- Sr$_3$MgFe$_2$O$_9$ (P3m1): PBEsol+DMFT calculated band gap E$_g$ 1.7 eV
- Sr$_2$GaP$_2$O$_8$F$_2$ (P2$_1$/c), -0.75% (001) biaxial strain: PET-OMAD-S+D3(BJ) (machine-learned potential) strain energy 0.696 meV/atom, mean in-plane stress σ$_∥$ (positive = tensile) -1.206 GPa